Formula, Case, Functional, Remark, Result
clean (110) surface of molybdenum, "Cl atom (bonded to 3 Mo of the surface; one of 4 alike) of reacted MoCl5 (split into ClMo (on Mo) and 4 × Cl (on Mo)), coverage 0.89 per nm²", RPBE ΔSCF on r2SCAN+rVV10 geometries, "its lab check passed, but had no case like this; other products may be lower", "E_B(Cl 2p3/2) (E_F = 0, calibrated to one experimental line) 199.39 eV"
"Si(100)(2×1) with 0.5 ML OH and 0.5 ML H paired on each dimer, with OH confined to one side of the row", "Cl atom (in Cl2Hf; bonded to Hf; one of 2 alike) of the adsorbed product of the step O-H* + O-HfCl3* → (O)2HfCl2* + HCl (earlier: HfCl4 binds at O-H and loses Cl as HCl), coverage 0.85 per nm²", PBEsol ΔSCF on r2SCAN+rVV10 geometries, "its lab check passed, but had no case like this; the product may have lower forms", BE(Cl 2p3/2) relative to E_vac of the surface prior to adsorption (single-line experimental calibration) 204.00 eV
"fluorinated MgO(111), with 13.1 bridging F per nm²", "Cl atom (bonded to Al; one of 3 alike) of intact adsorbed AlCl3, coverage 1.09 per nm²", HSE06 ΔSCF on r2SCAN+rVV10 geometries, "its lab check passed, but had no case like this", BE(Cl 2p3/2) relative to E_vac of the surface prior to adsorption (single-line experimental calibration) 204.39 eV
hydroxyl-terminated α-Al2O3(0001) at a bridging OH coverage of 15.3 nm⁻², "Cl atom (bonded to Zr; accepting an H bond from O; one of 4 alike) of intact adsorbed ZrCl4, coverage 0.73 per nm²", HSE06 ΔSCF on r2SCAN+rVV10 geometries, "its lab check passed, but had no case like this", BE(Cl 2p3/2) relative to E_vac of the surface prior to adsorption (single-line experimental calibration) 202.07 eV
bare (110) face of InP, "Cl atom (bonded to In of the surface) of reacted HCl (split into Cl (on In) and H (on P)), coverage 0.68 per nm²", HSE06 ΔSCF on r2SCAN+rVV10 geometries, "its lab check passed, but had no case like this; other products may be lower", BE(Cl 2p3/2) relative to E_vac of the surface prior to adsorption (single-line experimental calibration) 202.32 eV
dried a-SiO2 slab with a free OH coverage of 1.4 nm⁻² and strained Si exposed at the surface, "Cl atom (bonded to Mo, and to Si of the surface) of intact adsorbed MoOCl4, coverage 0.69 per nm²", HSE06 ΔSCF on r2SCAN+rVV10 geometries, "its lab check passed, but had no case like this; one small patch, and a learned potential made the glass; the surface is metastable, as it has a lower form; at best metastable, as a reacted form is lower", BE(Cl 2p3/2) relative to E_vac of the surface prior to adsorption (single-line experimental calibration) 206.34 eV
"bare, unpassivated amorphous InGaZnO4", "Cl atom (bonded to O and Zn of the surface) of reacted Cl2 (split into Cl (on Zn) and Cl (on O and Zn)), coverage 0.86 per nm²", PBEsol ΔSCF on r2SCAN+rVV10 geometries, "its lab check passed, but had no case like this; one small patch, and a learned potential made the glass; other products may be lower; less sure, as electrons probably drifted into a level that the hole pulls down", BE(Cl 2p3/2) relative to E_vac of the surface prior to adsorption (single-line experimental calibration) 206.83 eV
bare W(110), "Cl atom (bonded to B, and to W of the surface; one of 3 alike) of intact adsorbed BCl3, coverage 0.88 per nm²", RPBE ΔSCF on r2SCAN+rVV10 geometries, "its lab check passed, but had no case like this; at best metastable, as a reacted form is lower", "E_B(Cl 2p3/2) (E_F = 0, calibrated to one experimental line) 199.73 eV"
a-HfO2 functionalized with OH at 6.7 groups/nm², "Cl atom (bonded to Zr) of intact adsorbed ZrCl4, coverage 0.84 per nm²", HSE06 ΔSCF on r2SCAN+rVV10 geometries, "its lab check passed, but had no case like this; one small patch, and a learned potential made the glass; a bond of the surface opens", BE(Cl 2p3/2) relative to E_vac of the surface prior to adsorption (single-line experimental calibration) 202.98 eV
clean (0001) surface of ruthenium, "Cl atom (in ClMoO2; bonded to Mo) of the adsorbed product of the step MoO2Cl2 → MoO2Cl* + Cl*, coverage 0.99 per nm²", PBEsol ΔSCF on r2SCAN+rVV10 geometries, "its lab check passed, but had no case like this; the product may have lower forms", "E_B(Cl 2p3/2) (E_F = 0, calibrated to one experimental line) 198.46 eV"
clean (111) surface of copper, "Cl atom (bonded to 3 Cu of the surface) of reacted SiMe2Cl2 (split into C2H6ClSi (on Cu) and Cl (on Cu)), coverage 1.14 per nm²", RPBE ΔSCF on r2SCAN+rVV10 geometries, "its lab check passed, but had no case like this; other products may be lower", "E_B(Cl 2p3/2) (E_F = 0, calibrated to one experimental line) 198.41 eV"
clean CoSi2(111) with the surface stacking sequence Si/Co/Si, "Cl atom (in Cl2Si; bonded to Si; one of 2 alike) of reacted SiHCl3 (split into Cl2Si (on Co and Si), H (on Si) and Cl (on Co and Si)), coverage 0.91 per nm²", PBEsol ΔSCF on r2SCAN+rVV10 geometries, "its lab check passed, but had no case like this; other products may be lower", "E_B(Cl 2p3/2) (E_F = 0, calibrated to one experimental line) 199.18 eV"
clean (111) surface of iridium, "Cl atom (bonded to 3 Ir of the surface) of reacted HCl (split into Cl (on Ir) and H (on Ir)), coverage 0.98 per nm²", RPBE ΔSCF on r2SCAN+rVV10 geometries, other products may be lower, "E_B(Cl 2p3/2) (E_F = 0, calibrated to one experimental line) 198.89 eV"
"bare NiSi(010), in the setting Pnma, whose b is the shortest axis", "Cl atom (bonded to Ta, and to Ni of the surface; Cl-Ta 2.39 Å, Cl-surface Ni 2.26 Å) of intact adsorbed TaCl5, coverage 0.89 per nm²", r2SCAN ΔSCF on r2SCAN+rVV10 geometries, "its lab check passed, but had no case like this; the thin slab distorts; the surface is metastable, as it has a lower form; at best metastable, as a reacted form is lower", "E_B(Cl 2p3/2) (E_F = 0, calibrated to one experimental line) 199.13 eV"
clean Ge(100)-p(2×2) with buckled dimers, "Cl atom (bonded to Mo) of intact adsorbed MoO2Cl2, coverage 0.78 per nm²", HSE06 ΔSCF on r2SCAN+rVV10 geometries, "its lab check passed, but had no case like this; less sure, as electrons probably drifted into a level that the hole pulls down", BE(Cl 2p3/2) relative to E_vac of the surface prior to adsorption (single-line experimental calibration) 203.24 eV
clean (0001) surface of cobalt, "Cl atom (in Cl2Si; bonded to Si) of reacted Si2Cl6 (split into Cl3Si2 (on Co) and 3 × Cl (on Co)), coverage 1.19 per nm²", PBEsol ΔSCF on r2SCAN+rVV10 geometries, "its lab check passed, but had no case like this; other products may be lower", "E_B(Cl 2p3/2) (E_F = 0, calibrated to one experimental line) 198.97 eV"